{"formula": "orthorhombic ordered Zr0.5Ti1.5Si", "sg": "Fmm2", "xc": "PBEsol", "density of states within about 0.4 eV of the Fermi level [states/eV per atom]": 0.682, "energy of mixing from Zr2Si and Ti2Si in the I4/mcm structure [meV/atom]": 34.33}